Sn2Si5Ge7 in Imm2, orthorhombic, Imm2-type order, 43% pairs of dissimilar atoms by PET-OMAD-S (machine-learned potential) -> formation energy 0.04 eV per atom
Ta3SbS10 in Pm, monoclinic by MACE-MPA-0+D3(BJ) (machine-learned potential) (remark: doubtful: it relaxed to a cell whose proportions differ from the given one's by over 8%) -> formation energy -0.59 eV per atom
AlGaRb6O6 in Cm, monoclinic by SevenNet-l3i5 (machine-learned potential) -> formation energy -1.73 eV per atom
PtCu5 in P-3m1 by DFT-r2SCAN (remark: doubtful: it includes the strain energy of another functional's geometry) -> formation energy -0.03 eV per atom
Zn5CoO6 in P3m1, trigonal by DFT-PBEsol -> formation energy -1.34 eV per atom
Ga16Co3Y4 in P4/mmm, tetragonal by DFT-PBE -> formation energy -0.51 eV per atom
MgGeN2 in R3m, rhombohedral by DFT-PBE -> formation energy -0.33 eV per atom
SnReTe4 in P3m1 by PET-OMat-S (machine-learned potential) (remark: doubtful: it includes the strain energy of another functional's geometry) -> formation energy 0.12 eV per atom
Co3NiGeSi3 in Pm by DFT (LDA) (remark: doubtful: it includes the strain energy of another functional's geometry) -> formation energy -0.56 eV per atom
Mn2Ni3Pd3N2 in P4mm, tetragonal by MACE-MPA-0 (machine-learned potential) -> formation energy 0.06 eV per atom
Li2Ni2F7 in Ima2 by PBE+U -> formation energy -2.48 eV per atom
Mo3MnLi2O8 in P6_3mc, hexagonal by DFT-r2SCAN (remark: doubtful: it includes the strain energy of another functional's geometry) -> formation energy -2.22 eV per atom